Computed values

With r2SCAN+SOC, we obtain for the (10-10) surface of RuAl6Si2 (P-62m) (17.5 Å film) a work function φ of 3.88 eV.
Calculations on the (110) surface of Rh4Ni (I4/m) (12.5 Å film) with HSEsol yield a work function φ of 4.80 eV.
With r2SCAN+SOC, we obtain for the (10-10) surface of HfIrGe (P63mc) (11.0 Å film) (remark: doubtful: the cells may differ in a second way, such as a distortion that only some of them made, so their differences needn't come from the stated change) a work function φ of 4.78 eV.
Calculations on the (001) surface plane of MoNiB2 (Pnma) (t_film = 8.9 Å) with DFT (LDA) yield a work function φ of 4.90 eV.